PtAl2 (space group Fm-3m), N trapped at a vacancy of Al, N next to 4 Al, one Pt atom moved from its own site to a site of Al by r2SCAN -> shortest N-Al interatomic distance 1.90 Å, off-center displacement of N from the vacancy at the nearest ideal Pt site 1.02 Å
extra In atom in fluorosilicate glass (SiOF) with 7% F, lowest-energy site per supercell, averaged over supercells by r²SCAN+rVV10 on r²SCAN geometries (remark: not checked against measurements; the glass is a bond-switching model; inside a band) -> charge-state transition level (3+/2+) referenced to the VBM -0.25 eV, charge-state transition level (2+/+) referenced to the VBM -0.14 eV
gas-phase dissociation Al(dmae)⁺ → Al⁺ + dmae, dmae: 2-dimethylaminoethoxo by ωB97M-V//ωB97X-D3(BJ) (remark: not checked against measurements; unsure, as CCSD(T) disagrees) -> reaction energy for dissociation at 0 K 4.11 eV
AlRu (space group #221), [011]-oriented step edge on the aluminum-terminated (100) face, unreconstructed, one layer high, from the vicinal (5 -1 1) surface with terraces 10.5 Å wide, third lowest-energy edge termination in PBEsol at midway chemical potentials, whose least coordinated atom is Al with 7 neighbours, with 1 fewer Al atom per period than the crystal and its terraces would have, mean over the Ru atoms with 13 neighbours within 3.09 Å by PBEsol -> z − z_bulk (z along the outward normal of the vicinal surface) 0.07 Å, mean bond strain with respect to the bulk crystal -0.4 %, centroid of the occupied d-projected DOS with respect to EF -2.34 eV
aqueous cleavage of the Si-O bond of Si(OH)2-O in the ring Si(OH)2O(SiH2O)3 (a cluster model of SiO2) by H3PO4, extra explicit waters: 3, etchant: 1 M, mechanism: associative by LC-ωPBE-D3(BJ)/SMD//B3LYP-D4 (remark: this method missed its lab check; the change with temperature is unreliable) -> log10 of the Eyring rate constant per bond (s⁻¹) at 80 °C and 1 M etchant 0.9, log10 of the Eyring rate constant per bond (s⁻¹) at 160 °C and 1 M etchant 0.9
clean Mo(110), ordered monolayer of the carboxylic acid C12H24O3 (R-COOH → RCOO* + ½ H2, R = 11-hydroxyundecyl), molecules packed at 4.77 per nm², 1 to a cell by optB88-vdW on rev-vdW-DF2 geometries (remark: not checked against measurements; a carboxylate has bent over, and binds through its carbon too) -> SAM formation energy per molecule vs the unfunctionalized surface and gas-phase precursor (negative if exothermic) -3.58 eV
clean W(110), MoCl5 adsorbed on a full inhibitor layer of 3-hexyne (bound by hexyne → C6H9* + ½ H2; 3.4 per nm²), less one molecule per cell,, lateral cell area: 1.48 nm² by r²SCAN+rVV10 (remark: not checked against measurements) -> E_ads of the molecule (negative = bound) -4.89 eV
I atom elimination from CF3CH2I upon gas-phase electron capture to leave the CF3CH2⁻ anion, parent molecule: 1,1,1-trifluoro-2-iodoethane by r²SCAN-D4//ωB97X-D3(BJ) (remark: not checked against measurements) -> thermochemical threshold at 0 K 0.84 eV
isolated Ga atom on free-standing monolayer 1H-MoS2 containing a tilt grain boundary of misorientation angle 21.8° made of 5- and 7-membered rings with S-S homoelemental bonds by HSE06+rVV10 on r²SCAN+rVV10 geometries (remark: the same calculation in r2SCAN+rVV10 missed its lab check) -> −ΔE_ads at the most stable site, relative to the free atom 2.78 eV, transition-state energy relative to the isolated atom, for passage through the sheet -1.44 eV, relative energy of the deepest site (zero: adatom on pristine sheet) -1.27 eV, saddle-point energy for permeation through the sheet, relative to an adatom on the pristine sheet 0.06 eV
non-crystalline InGaZnO4 formed by cooling at 3 kelvin per picosecond, O atom (neighbours In at 2.08 Å (which has 5 O), In at 2.12 Å (5 O), In at 2.17 Å (6 O); 2.54 Å from the defect) at an O vacancy holding two H (charge 0; as two H on metals; the missing O was bonded to 1 In, 1 Ga and 2 Zn; nearest metals Ga at 1.9 Å, Zn at 2.2 Å, In at 2.4 Å, Zn at 2.5 Å and Ga at 3.5 Å) by HSE06 on r²SCAN geometries (remark: such values missed their lab check; a learned potential made the glass) -> NQCC C_Q for ¹⁷O 5.83 MHz, EFG asymmetry parameter η 0.18
single rhodium adatom at an A-type step, with its square microfacet, on Ru(0001) by transition-state theory on RPBE with PBEsol's prefactor (remark: the same calculation in r2SCAN+rVV10 missed its lab check on barriers) -> hop frequency per pathway on the terrace at 25 °C 45000 s⁻¹, hop frequency per pathway on the terrace at 100 °C 1.7e+06 s⁻¹, hop frequency per pathway on the terrace at 250 °C 1.1e+08 s⁻¹, hop frequency per pathway on the terrace at 400 °C 1.1e+09 s⁻¹
amorphous In-Ga mixed oxide with a molar In-to-Ga ratio of 3:1, O atom (of a hydroxyl; neighbours In at 2.13 Å (which has 6 O), Ga at 2.20 Å (5 O), In at 2.25 Å (5 O); H at 0.972 Å; 0.97 Å from the defect) at interstitial H (charge +1; as a hydroxyl; nearest metals In at 2.8 Å, Ga at 2.9 Å, In at 2.9 Å, In at 3.1 Å and In at 3.1 Å), 1 eV broadening, energies calibrated against the measured ZnO peak by LAK with a full core hole on r²SCAN geometries (remark: such values missed their lab check; a learned potential made the glass; includes a lasting rearrangement of the glass) -> O K-edge absorption onset at a cross section of 0.25 Mb 533.82 eV, center of mass of the O K-edge XAS spectrum between 528 and 548 eV 539.13 eV, photon energy of the 1st of 3 absorption maxima at the oxygen K edge 536.1 eV, energy of the 2nd of 3 maxima in the oxygen K-edge X-ray absorption spectrum 538.8 eV, photon energy at the 3rd of 3 O K-edge absorption maxima 541.8 eV
rhombohedral Bi2Te3 (space group R-3m), interstitial As by DD-RSH-CAM (remark: a lower state may be missing; spin-orbit coupling matters here, and is left out; this method missed its lab check) -> charge-state transition level (3+/−) referenced to the VBM 0.42 eV, charge-state transition level (3+/−) under the CBM 0.27 eV
Al3Nb (space group #139), (103) face, outer planes as cut: Al/Nb/Al/Al at depths of 0.0/0.6/1.2/1.7 Å, axes: 3.8 × 3.8 × 8.6 Å by RPBE//rev-vdW-DF2 (remark: not checked against measurements) -> surface energy per unit area (at mid-range chemical potentials) 2.40 J/m²
perovskite cell of 8 SrTiO3 units with 3 of its titanium atoms replaced by zirconium, constant-strain, single-domain values at 0 K for one stress-free quasirandom P1 structure, pseudocubic axes ordered a ≤ b ≤ c by r²SCAN+rVV10 with PBEsol's Born charges and ε∞ (remark: this method missed its lab check; the cell is polar, so this may be a frozen ferroelectric's response; omits the quantum motion that keeps real SrTiO3 non-polar) -> avg. static dielectric constant κ 67.9, static relative permittivity along the a axis 72.5, static εr along b 73.0, static dielectric constant along c 58.2
ordered In0.125Al0.875N (space group #8), Ar at an interstitial site (Ar(i)), ordered alloy, chemical potentials referenced to the elemental phases by rev-vdW-DF2 with HSE06 band edges (remark: a lower state may be missing; not checked against measurements) -> formation energy for EF in the middle of the band gap 9.30 eV, most stable charge state with the Fermi level at midgap 0.00 e
gaseous ZrCl4(SMe2)⁺, doublet, in loosely held pieces, cation of: tetrachloro(dimethyl sulfide)zirconium by ωB97X-D3(BJ) -> d_min(Zr–Cl) 2.286 Å, d(Zr–S) 4.150 Å
gas-phase ligand exchange between NbBr5 and Al(CH3)2Cl to form NbBr4Cl and Al(CH3)2Br by collision-limit rate theory on ωB97M-V//ωB97X-D3(BJ) (remark: not checked against measurements; no saddle was found, and the real rate may be far lower) -> log10 of an upper limit on the reaction probability per collision at 100 °C in the high-pressure limit -0.2, log10 of an upper limit on the reaction probability per collision at 200 °C in the high-pressure limit -0.2, log10 of an upper limit on the reaction probability per collision at 300 °C in the high-pressure limit -0.2, log10 of an upper limit on the reaction probability per collision at 400 °C in the high-pressure limit -0.2
Al(C2H5)Cl2 on the Al/Sc-terminated (111) surface of Al3Sc by detailed balance with unit sticking on RPBE//rev-vdW-DF2 (remark: the same calculation in rev-vdW-DF2 missed its lab check on binding energies) -> log10 k_des (s⁻¹) at 200 °C 10.2, log10 k_des (s⁻¹) at 300 °C 11.4, log10 k_des (s⁻¹) at 400 °C 12.2
3C-CSi (space group #216), In atom occupying a C lattice site (InC) by HSE06 (remark: not checked against measurements) -> lower end of the stable charge-state range -1 e
H-covered Si0.5Ge0.5(001)-2×1, strained to the lattice of Si (−2.0%), reaction PH3(g) + H* → PH2* + H2(g) (exchange with a surface group; the two bonds swap partners) at a surface Si atom, 2.36 nm² cell by rev-vdW-DF2//r²SCAN+rVV10 (remark: not checked against measurements; one random arrangement of the alloy) -> binding energy before reaction (negative if bound) -0.21 eV, E_rxn (separated products vs. separated reactants) -0.31 eV, ΔE_rxn from the separated reactants to the adsorbed products, prior to desorption -0.35 eV, desorption energy of the volatile product 0.04 eV
Si–Si hydrolysis of Si(SiH3)(OH)2-SiH3 (silicon cluster model, aqueous, HF-assisted), 3 additional explicit water molecules, 1 M etchant, direct pathway without adduct formation by ωB97M-V/SMD//B3LYP-D4 (remark: this method missed its lab check) -> gas-phase electronic component of the free-energy barrier at 25 °C 56.2 kJ mol⁻¹, continuum solvation contribution to ΔG‡ at 25 °C -19.1 kJ mol⁻¹, ZPE correction to the activation free energy at 25 °C 5.2 kJ mol⁻¹, thermal enthalpy term in the activation free energy at 25 °C -3.9 kJ mol⁻¹, activation entropy term −TΔS‡ at 25 °C 60.8 kJ mol⁻¹
Al(100) + 9.4 O/nm² (adsorbed on the bare surface), reaction O(g) → O(surface), lateral cell area of 1.27 nm² by r²SCAN+rVV10 (remark: this method missed its lab check; a rebuilt layer, which a real surface needn't reach) -> mean reaction energy between zero coverage and this coverage -7.77 eV
adsorbed CH3N(CH3)CHC(CH2)O on Cu(111) by rev-vdW-DF2 -> net adsorbate charge (Bader partitioning of the electron density) -0.36 e, work function change upon adsorption at one adsorbate per 0.9 nm² -1.08 eV, highest harmonic vibrational frequency of the adsorbate 3094 cm⁻¹